InAl3N4 (indium aluminum nitride) in P3m1, under uniaxial strain of -2.4% in the [0001] direction | GGA-PBEsol | mean transverse strain 0.625 %
Lu2InGaO6 (lutetium indium gallium oxide) in P-6m2 | SevenNet-0 (machine-learned potential) | shear modulus (Hill average) 61.20 GPa | Young's modulus (Hill average) 162.6 GPa | elastic constant C11 237.8 GPa | elastic constant C12 128.9 GPa | elastic constant C13 120.0 GPa | elastic constant C33 209.3 GPa
Ge2PbSe3 in P-3m1 | r²SCAN (remark: doubtful: the gap is so narrow that the bands may be crossed or inverted) | theoretical band gap 0.1 eV
MgZnO2 (magnesium zinc oxide) in Pm, (010) biaxial strain, ε∥ = +2%, ε⊥ = 0 | PET-OMat-S (machine-learned potential) | energy relative to the unstrained cell 7.856 meV/atom | mean in-plane stress, positive in tension 4.976 GPa
In3AlN4 (indium aluminum nitride) in P3m1 | GFN1-xTB (tight binding) | volume 16 Å³/atom
Ba3Zr2O7 in I4/mmm | SevenNet-0 (machine-learned potential) | elastic constant C44 52.63 GPa | Poisson's ratio (Hill average) 0.270 | longitudinal speed of sound in a polycrystal 5.835 km/s | transverse speed of sound in a polycrystal 3.277 km/s | elastic Debye temperature 425.1 K
GaAlN2 (gallium aluminum nitride) in P3m1 | PET-OMat-S+D3(BJ) (machine-learned potential) | volume 11 Å³/atom
α-NaOH in Cmcm, +1.8% shear strain between [100] and [010] | HSE06@PBE | theoretical band gap 4.6 eV
TiYAl2O6 (titanium yttrium aluminum oxide) in P4/mmm | MACE-MPA-0 (machine-learned potential) | bulk modulus 206 GPa
ZrTaC2 in P4/mmm | r²SCAN | density of states within about 0.2 eV of the Fermi level 0.268 states/eV per atom | mean Fermi velocity 8.003 10⁵ m/s
Fe2PtNi9 intermetallic in P4/mmm | r²SCAN | magnetic moment 1.1 μB/atom
SrPbTi2O6 in P4mm | GGA-PBEsol | theoretical band gap 1.6 eV [measured: Pb0.5Sr0.5TiO3 (alloy): optical gap 3.55 eV (film)]